r2SCAN with the coupling to phonons predicts that intermetallic ZrNbGa [P6$_{3}$/mmc] (spin-orbit: if heavy) has an electronic heat capacity coefficient calculated with r2SCAN, after any correction for spin-orbit interaction of 4.17 mJ/(mol K²). r²SCAN predicts that magnesium beryllium tin phosphide (MgBeSn$_{2}$P$_{4}$) [I$\bar{4}$] has a shear modulus μ of 39 GPa and an elastic modulus of 99 GPa. r²SCAN gives a (10$\bar{1}$1) slab of gadolinium cobalt boride (GdCo$_{3}$B$_{2}$) [P6/mmm] a surface energy of 2.2 J m-2. HSE06 predicts that NaFeAlH6 [P312] has a calculated E$_{gap}$ of 3.5 eV. Boltzmann equation in r2SCAN+rVV10 gives defect chalcopyrite HgGa2Te4 [I-4] an off-diagonal share of the lattice thermal conductivity at 300 K from r2SCAN Boltzmann transport of 2.21 %, a κ$_{L}$ anisotropy (max/min) at 300 K from the r²SCAN phonon BTE of 1.03, a smallest eigenvalue of the κ$_{L}$ tensor at 300 K (r2SCAN-BTE) of 1.88 W m-1 K-1, an average phonon linewidth-to-frequency ratio at 300 K from the Boltzmann transport equation with r2SCAN of 1.39 % and a direction-averaged lattice contribution to the thermal conductivity at 300 K from Boltzmann transport theory at the r2SCAN level of 1.92 W m-1 K-1. r2SCAN+rVV10 predicts that intermetallic SrCu$_{2}$Sn$_{2}$ [C2/m] has a calculated E$_{gap}$ of 0.0 eV. MPB, on r2SCAN+rVV10 with the gap of HSE06 predicts that ScSbS$_{3}$ [Pnma] has a smallest centre-to-centre separation of a waveguide pair at λ = 1550 nm of 1256 nm. r²SCAN gives an ordered GdI$_{0.5}$Cl$_{2.5}$(101) slab [Pm] a surface energy of 0.1 J m-2. r²SCAN gives Cu6TaNbTe8 [P-4m2] a shear modulus μ of 23 GPa and an elastic modulus of 57 GPa. r2SCAN, from the optical spectrum predicts that ordered NiGe$_{0.75}$Si$_{0.25}$ [P2$_{1}$/m] has a plasma frequency of the conduction electrons of 5.12 eV. r²SCAN gives intermetallic BaRh$_{2}$Ga$_{2}$ [Fddd] a visible light transmittance of a film 10 nm thick of 29 %, a negative of the ratio of the real to the imaginary part of the permittivity at 633 nm of 0.02, a reflectance at 633 nm of 54 %, a reflectivity difference ΔR between polarisations at λ = 633 nm of 11 points and an a* − b* of -8.4. r²SCAN gives the (213) surface of scheelite-type AgTcO4 [I41/a] a surface energy of 0.3 J m-2. r2SCAN+rVV10 predicts that the (100) surface of AgTe5 [Cmcm] has an electron work function of 5.0 eV. r2SCAN+rVV10 predicts that a Cu$_{2}$GeSe$_{4}$(213) slab [I$\bar{4}$2m] has a surface energy of 0.6 J m-2. r2SCAN, from the optical spectrum predicts that intermetallic Pd$_{3}$Zn$_{10}$ [Cm] has a plasma frequency of the conduction electrons of 4.92 eV. r2SCAN+rVV10 gives Sr7Au5 [C2/m] a density ρ of 6.46 g cm⁻³, an energy above the convex hull of competing phases of 54 meV per atom, a cohesive energy (E$_{coh}$) of 3.35 eV atom⁻¹ and a DOS(E$_{F}$) of 0.51 per eV per atom. r2SCAN+U gives rubidium chromium oxide (RbCr$_{3}$O$_{8}$) [C2/m] a max. atomic moment of 2.30 μB, a magnetization of 0.00 T and an E(lowest non-FM order) − E(FM) of -7 meV per magnetic atom. Boltzmann equation in r2SCAN+U predicts that NiSn(BO$_{3}$)$_{2}$ [R$\bar{3}$] (remark: without scattering by spins) has a ratio of κ$_{ph}$ along the most conductive direction to that along the least conductive (300 K, Boltzmann equation, r²SCAN+U) of 1.25, a minimum over directions of the lattice thermal conductivity κ$_{l}$ at 300 K from Boltzmann transport using r2SCAN with a Hubbard U correction of 14.60 W m-1 K-1 and a κ$_{l}$,avg (300 K, phonon BTE, r2SCAN+U) of 17.08 W m-1 K-1. r2SCAN+rVV10 gives a (041) slab of yttrium selenide (YSe$_{5}$) [Cmcm] an electron work function of 5.8 eV. r2SCANh gives barium trimolybdate (BaMo$_{3}$O$_{10}$) [P2$_{1}$/c] a formation energy of -2.3 eV atom⁻¹. r²SCAN gives Ba$_{2}$MnZn$_{2}$Sb$_{2}$O$_{2}$ [I4/mmm] an average volume per atom of 22 Å3/atom. r²SCAN predicts that Mn5Ga2Si [I4/mmm] has a formation energy of -0.2 eV atom⁻¹. r²SCAN predicts that Pd₂TbSi₂ [I4/mmm, #139] has a shear modulus μ of 60 GPa and an elastic modulus of 159 GPa. perturbation theory (r2SCAN) predicts that ZnAl$_{2}$GeN$_{4}$ [Pmn2$_{1}$] (temperature: 900, bands: hse06, carriers: electrons, doping: 19) has a high-frequency dielectric constant used as input to AMSET of 4.8. r2SCAN+rVV10 gives NdSBr [P2$_{1}$/c] (remark: 4f moments left out) a net magnetization of 0.0 Bohr magnetons per atom. HSE06 predicts that bismuth molybdenum oxide (Bi$_{6}$MoO$_{12}$) [R$\bar{3}$] has a calculated E$_{gap}$ of 2.6 eV. r2SCAN+D4 gives AlSiS [R$\bar{3}$m] a net magnetization of 0.0 Bohr magnetons per atom. r2SCAN+rVV10 gives In11S16 [P-4m2] a bulk elastic modulus of 57 GPa. a fit to the RPA's screening (on r2SCAN's bands) gives potassium zirconium telluride (K$_{2}$ZrTe$_{3}$) [P2$_{1}$/c] a screening wave vector of 1.08 Å⁻¹. r2SCAN+rVV10 predicts that an ilmenite-type TlSbO$_{3}$(0001) slab has a surface energy of 0.1 J m-2. HSE06 predicts that CuPtF6 [P-1] (temperature: 300) (remark: without scattering by spins) has a lattice contribution to the thermal conductivity at 300 K, maximum over all directions (Boltzmann transport, HSE06) of 3.59 W m-1 K-1, a direction-averaged LTC in the isotopically pure limit at 300 K (phonon BTE at the HSE06 level) of 2.86 W m-1 K-1, a κ$_{ph}$(300 K) along a from HSE06 Boltzmann transport calculations of 2.45 W m-1 K-1, a κ$_{L}$ along b at 300 K (BTE, HSE06) of 2.54 W m-1 K-1 and a lattice part of the thermal conductivity parallel to c at 300 K (Boltzmann transport theory, HSE06 hybrid DFT) of 2.67 W m-1 K-1. r²SCAN predicts that intermetallic ScTiSn [I4/mmm] has an average volume per atom of 22 Å3/atom.